Computed values

According to r2SCAN meta-GGA, neutral cobalt on the silver site (Co_Ag) in cubic Mo₆CoAg (Pm-3) (32-atom cell) (remark: doubtful) has a total magnetic moment per cell of 10.95 Bohr magnetons. At the DFT (PBEsol) level, a selenium atom occupying a bromine lattice site (Se_Br) (3-fold site) in tetragonal Rb₂PoBr₆ (I4/m) (1 in 24) shows a total magnetic moment per cell of 1 Bohr magnetons and a largest single-site spin moment (m_max) of 0.486 Bohr magnetons. At the HSE06 hybrid DFT level, neutral copper in an interstitial position (Cuᵢ) in rhombohedral MgNi₂AsO₆ (R3) (40-atom cell) (remark: doubtful) shows a total magnetic moment per cell of 13 Bohr magnetons and a largest single-site spin moment (m_max) of 1.669 Bohr magnetons. At the DFT (PBEsol) level, a calcium atom occupying a titanium lattice site (Ca_Ti) in cubic SrTiO₃ (Pm-3m) (1 in 8) (remark: doubtful: the moment doesn't fit the electron count, so bands are partly filled on this k-mesh) shows a total magnetic moment per cell of 1.259 Bohr magnetons and a largest single-site spin moment (m_max) of 0.091 Bohr magnetons. At the r2SCAN meta-GGA level, Co substituting for Cr in K2NaCrF6 (Fm-3m) (1 in 4) (remark: doubtful: the moment doesn't fit the electron count, so bands are partly filled on this k-mesh) shows a total magnetic moment per cell of 12.88 Bohr magnetons and a largest single-site spin moment (m_max) of 3.170 Bohr magnetons. At the SOGGA11 level, an iron atom occupying a silicon lattice site (Fe_Si) (site 1 of 2) in beta-B₃Si (1 in 8) shows a total magnetic moment per cell of 2.008 Bohr magnetons and a largest single-site spin moment (m_max) of 2.153 Bohr magnetons. At the HSE06 hybrid DFT level, a neutral oxygen vacancy defect (Vac_O) in tetragonal CsRb₂IrO₄ (I-4m2) (32-atom cell) (remark: doubtful) shows a total magnetic moment per cell of 8 Bohr magnetons. At the r2SCAN meta-GGA level, a tin atom occupying a niobium lattice site (Sn_Nb) in monoclinic Ba₂LaNbO₆ (C2/m) (16.7% Sn) shows a total magnetic moment per cell of 1 Bohr magnetons and a largest single-site spin moment (m_max) of 0.081 Bohr magnetons. At the LDA (VWN) level, Na substituting for Eu in EuHBr (P4/nmm) (12.5% Na) shows a total magnetic moment per cell of 48 Bohr magnetons and a largest single-site spin moment (m_max) of 6.750 Bohr magnetons. According to DFT-LDA, a zinc atom occupying an iron lattice site (Zn_Fe) in tetragonal FeF₃ (I4₁/amd) (1 in 8) (remark: doubtful: the moment doesn't fit the electron count, so bands are partly filled on this k-mesh) has a total magnetic moment per cell of 5.222 Bohr magnetons and a largest single-site spin moment (m_max) of 4.189 Bohr magnetons. At the r2SCAN+rVV10 level, neutral hydrogen in an interstitial position (Hᵢ) in cubic CrAsSe (P2₁3) (24-atom cell) shows a total magnetic moment per cell of 23 Bohr magnetons. According to HSE06 hybrid DFT, an aluminum atom occupying a platinum lattice site (Al_Pt) in L12 CrPt₃ (1 in 24) (remark: doubtful) has a total magnetic moment per cell of 25.79 Bohr magnetons.